Computed values

When Cu substituting for Zn (site 2 of 2) in ScZn2BiO6 [R3] (1 in 8) is calculated with hybrid DFT (HSE06) (remark: doubtful: it includes the strain energy of another functional's geometry), the substitution energy is 2.05 eV. When O substituting for F (4-fold site) in NaF3 [R-3m] (1 in 24) is calculated with SevenNet-0 (machine-learned potential), the substitution energy is 0.77 eV. When bismuth on the silicon site (Bi<sub>Si</sub>) (site 2 of 5) in Si<sub>4</sub>C [#44] (1 of 40 replaced) is calculated with BEEF-vdW (remark: doubtful: it includes the strain energy of another functional's geometry), the substitution energy is 3.33 eV. We ran DFT (PBEsol) on arsenic on the phosphorus site (As<sub>P</sub>) in Cd<sub>3</sub>PCl<sub>3</sub> [#6] (1 of 4 replaced) and found that its substitution energy is 0.09 eV. When Ca substituting for Cr in L12 CrPt3 [Pm-3m] (1 in 8) is calculated with MACE-MPA-0 (machine-learned potential), the substitution energy is -0.62 eV. We ran DFT (PBEsol) on Ga substituting for Sn in Sr4SnO6 [R-3c] (1 in 4) and found that its substitution energy is 1.57 eV. When Al substituting for Co (site 2 of 3) in Ti2Co3Sn2 [R3m] (1 in 12) is calculated with DFT (PBEsol), the substitution energy is 1.92 eV. When tin on the cadmium site (Sn<sub>Cd</sub>) (6-fold site) in Au<sub>3</sub>Cd<sub>5</sub> [#15] (1 of 20 replaced) is calculated with DFT (PBEsol) (remark: doubtful), the substitution energy is 0.57 eV. We ran BEEF-vdW on Fe substituting for Rh (site 1 of 3) in Sc2Ir3Rh3B4 [P2/m] (1 in 6) (remark: doubtful: it includes the strain energy of another functional's geometry) and found that its substitution energy is 0.50 eV. We ran DFT (PBEsol) on phosphorus on the titanium site (P<sub>Ti</sub>) in cubic titanium disulfide (1 of 16 replaced) and found that its substitution energy is 3.70 eV. We ran DFT (r2SCAN) on silicon on the germanium site (Si<sub>Ge</sub>) in Sc<sub>3</sub>GeTe<sub>2</sub> [#15] (1 of 6 replaced) and found that its substitution energy is 0.38 eV. When germanium on the silicon site (Ge<sub>Si</sub>) in MgNiSi [#139] (1 of 10 replaced) is calculated with r2SCAN+rVV10+SOC (remark: doubtful: it includes the strain energy of another functional's geometry), the substitution energy is 0.14 eV. We ran PET-OMat-S (machine-learned potential) on chromium on the silicon site (Cr<sub>Si</sub>) in MnFe<sub>2</sub>Si [#225] (1 of 8 replaced) and found that its substitution energy is 2.23 eV. When platinum on the nickel site (Pt<sub>Ni</sub>) (site 1 of 3) in Ca<sub>2</sub>Ni<sub>3</sub>P<sub>4</sub> [#115] (1 of 12 replaced) is calculated with hybrid DFT (HSE06), the substitution energy is -0.16 eV. When chlorine on the boron site (Cl<sub>B</sub>) (site 2 of 4) in B<sub>3</sub>Si [#74] (1 of 48 replaced) is calculated with DFT (PBEsol), the substitution energy is 5.40 eV. When nitrogen on the sulfur site (N<sub>S</sub>) (6-fold site) in Nb<sub>3</sub>S<sub>4</sub> [#176] (1 of 16 replaced) is calculated with hybrid DFT (HSE06), the substitution energy is 1.82 eV.